[optB88-vdW//rev-vdW-DF2] Rh(CH2CHCH2)(CO)2 on Al/Rh-terminated RhAl(110) in the presence of preadsorbed rhodium (15.8 × 10¹⁴ atoms/cm²), slab cell with a surface area of 1.01 nm² (remark: the same calculation in rev-vdW-DF2 missed its lab check on clean surfaces; it may split as it lands): adsorption energy (negative values indicate binding) = -3.66 eV, coverage-induced change in adsorption energy from the clean surface (positive if weaker) = -0.77 eV
[HISS] B1 MgO, cadmium-for-magnesium substitution, N↑ − N↓ equivalent to 1 μB at q = +1 and 0 μB at q = 0 (remark: such values missed their lab check): vertical optical emission energy, conduction band to defect, charge +1 before capture = 6.25 eV, vertical photoionization energy for hole emission from charge state +1 = 1.56 eV
[HSE06//r²SCAN+rVV10] diamond(111), with one H on each top C atom, after adsorbing 9.1 O per nm², 0.88 nm² slab cell (remark: r2SCAN+rVV10 missed its lab check on level shifts): valence band maximum of the slab's upper half relative to vacuum = -5.50 eV, local LUMO energy in the slab's upper half (vacuum level as zero) = -0.55 eV
[DFT-PBEsol] adsorbate-free α-quartz SiO2(0001) closed by ≡Si-O-Si≡ bridges, band of the rock of CH3 bonded to N (the 2nd highest in wavenumber of 4 such; one mode per cell) at the reacting site after the step SiMe3(NMe2) → SiMe3* + NMe2*, 1.4 nm² per periodic cell (remark: not checked against measurements; the product may have lower forms; rough, from few k-points): IR intensity per cell summed over both in-plane directions = 4.0 km/mol
[PBE0-D3(BJ)/SMD//B3LYP-D4] aq. HO2⁻ oxidation of SiF3-Ge(SiH3)3 (Si-Ge bond, cluster model for SiGe), stepwise oxidation mechanism, 3 additional explicit waters, etchant concentration 1 mol/L (remark: this method missed its lab check; the change with temperature is unreliable; ωB97M-V's barriers for Ge and SiGe are far above those from measured etch rates): log10 of the per-bond transition state theory rate in s⁻¹ at 80 °C in 1 M etchant = 8.0
[DFT (r2SCAN)] α-Al2O3, rhenium-for-aluminum substitution, defect charge of -2: ⟨q_Bader⟩ over 6 O atoms at 2.2 Å from the defect centre = -1.61 e, q_Bader(Al) for one atom 2.5 Å from the defect center = 2.50 e, ⟨q_Bader⟩ over 3 Al atoms at 2.7 Å from the defect centre = 2.51 e, ⟨q_Bader⟩ over 3 O atoms at 3.3 Å from the defect centre = -1.68 e, ⟨q_Bader⟩ over 2 Al atoms at 3.3 Å from the defect centre = 2.51 e, q_Bader(Al) for one atom 3.5 Å from the defect center = 2.50 e
[PBEsol ΔSCF on r²SCAN+rVV10 geometries] hydroxylated (0001) surface of wurtzite ZnO with 5.6 bridging OH groups per nm², surface Zn atom (bonded to 3 O, and to O of the adsorbate; 1.4 Å below the adsorbate-free surface's top heavy atom) beside intact adsorbed acetylacetone (enol), 0.92 nm⁻² coverage (remark: the slab has an unscreened polarization field; the slab's own field lowers the top's lines by roughly 0.2 eV against the substrate's; at best metastable, as a reacted form is lower; a bond of the surface opens): Zn 2p3/2 CLS relative to the substrate component = 0.35 eV
[harmonic transition-state theory on r²SCAN+rVV10//rev-vdW-DF2] reaction Ti(N(CH3)2)2Cl2* → Ti(N(CH3)2)Cl2* + N(CH3)2* on Si-terminated C54-TiSi2(111) precovered with 3.7 N(CH3)2 per nm², slab cell with a surface area of 1.36 nm² (remark: the same calculation in rev-vdW-DF2 missed its lab check on clean surfaces' barriers; the barrier may be too high, as the path starts above the reactants' lowest state; the layer rearranges into a higher form than its reference, and a lower one may exist; may be too fast, as any rise to the separated fragments isn't counted): base-10 logarithm of the forward reaction rate constant in s⁻¹ at 200 °C = -16.6, base-10 logarithm of the forward reaction rate constant in s⁻¹ at 300 °C = -12.1, base-10 logarithm of the forward reaction rate constant in s⁻¹ at 400 °C = -9.0, decadic logarithm of the reactive sticking coefficient at 300 °C in the absence of blocking by the layer = -25.4
[r²SCAN with HSE06 band edges] cubic Dy2O3, rhenium-for-dysprosium substitution, at the 8a Wyckoff position, CN = 6 (O), d_avg = 2.28 Å, growth conditions most favourable for incorporation, Δμ(Re) = 0 eV, Δμ(Dy) = -5.42 eV, zero = pure element (remark: the defect may not keep this charge in a larger cell; the guest's 4f shell is frozen; not checked against measurements): E_f(q = -2, E_F = E_VBM) = 13.51 eV
[transition-state theory with Eckart tunneling on PBE0-D3(BJ)//ωB97X-D3(BJ)] protolytic elimination of HF from SiH2F2 + H2 to form SiH3F in the gas phase (remark: the same calculation in ωB97M-V missed its lab check on rates): log10 of the high-pressure-limit rate constant (cm³ molecule⁻¹ s⁻¹) at 100 °C = -43.8, log10 of the high-pressure-limit rate constant (cm³ molecule⁻¹ s⁻¹) at 200 °C = -37.0, log10 of the high-pressure-limit rate constant (cm³ molecule⁻¹ s⁻¹) at 300 °C = -32.6, log10 of the high-pressure-limit rate constant (cm³ molecule⁻¹ s⁻¹) at 400 °C = -29.5
[DD-PBE0 on HSE06 geometries] monoclinic ZrO2 in No. 14, lanthanum-for-zirconium substitution complexed with a chlorine-for-oxygen substitution, charge -1, spin 1/2, on the O site with 3 Zr at a mean 2.09 Å, about C1 symmetry, nucleus: O with 4 Zr at 2.13 to 2.23 Å, 2.13 Å from the atom with the most spin: isotropic hyperfine parameter a for ¹⁷O = 0.24 MHz, uniaxial hyperfine constant b of the oxygen-17 nucleus (A∥ = a + 2b) = -3.10 MHz, oxygen-17 quadrupole coupling constant (QCC) = -1.05 MHz, local spin population from Voronoi analysis = 0.041 electrons
[r²SCAN+rVV10] SiMe4 adsorbed on bare TiN(111), ending in Ti, undissociated, 1.08 molecules/nm² (remark: this method missed its lab check; the slab's magnetism is unchecked; the slab's magnetism is probably much exaggerated; at best metastable, as a reacted form is lower in r2SCAN+rVV10): E_ads (negative for stable adsorption) = -0.72 eV
[rev-vdW-DF2//r²SCAN+rVV10] pristine (110) facet of rutile-phase GeO2, etch step *GeBr + HBr(g) → *GeBr-Br + H (on 1 O) (HBr splitting its H-Br bond; once the site has reacted with 1 HBr), A_cell = 1.07 nm² (remark: not checked against measurements; other bonds change too; sensitive to the slab's thickness): energy of reaction (infinitely separated reactants to product) = -1.31 eV
[r²SCAN on r²SCAN+rVV10 geometries] amorphous HfO2 with 6.7 F atoms/nm², intact adsorbed Hf(NMe2)4, 0.84 nm⁻² coverage (remark: one small patch, and a learned potential made the glass; the surface is metastable, as it has a lower form): adsorption-induced vacuum level shift ΔE_vac (relative to the surface without adsorbate) = -1.31 eV
[transition-state theory on RPBE with r²SCAN+rVV10's prefactor] a single Cu adatom at an A step (with a square microfacet) of Ag(111) (remark: the same calculation in r2SCAN+rVV10 missed its lab check on barriers; only a scale, as the barrier is under 3 kT): on-terrace surface-diffusion hopping rate per path at 25 °C = 1.2e+11 s⁻¹, on-terrace surface-diffusion hopping rate per path at 100 °C = 2.2e+11 s⁻¹, on-terrace surface-diffusion hopping rate per path at 250 °C = 4.1e+11 s⁻¹, on-terrace surface-diffusion hopping rate per path at 400 °C = 5.8e+11 s⁻¹
[hybrid DFT (HSE06)] ZnTe in No. 216, antimony-for-zinc substitution, ground-state configuration in each charge state (remark: not checked against measurements): Fermi level above E_V at which the stable charge state changes between +2 and +1, for a hydrostatic volume change of -1.5% = 0.098 eV, Fermi level above E_V at which the stable charge state changes between +2 and +1, for a hydrostatic volume change of +1.5% = 0.120 eV, charge transition level ε(+2/+1) relative to the VBM at -2% biaxial strain in the (001) plane, most favorable defect orientation = 0.034 eV, charge transition level ε(+2/+1) relative to the VBM at +2% biaxial strain in the (001) plane, most favorable defect orientation = 0.024 eV, (+2/+1) charge transition level above the VBM at -1% strain under uniaxial stress along [110], most favorable defect orientation = 0.055 eV, (+2/+1) charge transition level above the VBM at +1% strain under uniaxial stress along [110], most favorable defect orientation = 0.084 eV